DFT results

When Y3Ni4Si4 (I4/mmm) is calculated with DFT (r2SCAN), the density is 5.66 g/cm³, the cohesive energy is 5.34 eV/atom and the states at Fermi level is 0.683 per eV per atom. We ran HSE (33% exact exchange) defect energies in mass action on CuI (dopant: Zn, doping density: 10^15/cm³, growth: 350 °C at anion share 0.8) and found that its log10 of the holes per cm³ is 20.27. We ran DFT (r2SCAN) on CaPtAl4Si2 (P4/mmm) and found that its density is 4.58 g/cm³, its energy above competing phases is -10 meV/atom, its cohesive energy is 4.53 eV/atom and its states at Fermi level is 0.17 per eV per atom. We ran DFT (PBEsol) on Ag2SeO4 (No. 227) and found that its density is 6.38 g/cm³.